At the DFT-r2SCAN level, a (010)-oriented surface of Hf2ZrTiN4 [C2/m, No. 12] (4.7 Å thick layer) shows a work function Φ of 3.4 eV.
According to DFT-r2SCAN, LaY4Al5 [P4/mmm, No. 123] has a mean atomic volume of 24 Å3/atom.
According to SevenNet-0 (machine-learned potential), a (100)-oriented surface of LiCe2O3H [Immm, No. 71] (3.4 Å thick layer) has a surface energy of 0.6 J m-2.
According to DFT-HSE06, B substituting for Zn in orthorhombic ZnSiN2 [Pna21] (1 in 8) has a unit-cell parameter a of 5.209 Å, a b-axis lattice constant of 6.157 Å, a unit-cell edge length c of 4.963 Å, an average of the 4 shortest interatomic distances from the doping site of 1.669 Å and a change in average atomic volume of -3.383 %.